DFT results

crystal	functional	remark	migration energy of the substitutional copper–ruthenium vacancy complex along [1-210] [eV]	migration energy of the substitutional copper–ruthenium vacancy complex along [10-1-1] [eV]	activation energy for migration of the Cu interstitial or interstitialcy along [1-210] [eV]
Cu transport along the (10-12)/[1-210] symmetric tilt grain boundary in hexagonal close-packed Ru	r²SCAN	this method missed its lab check	2.30	2.57	0.72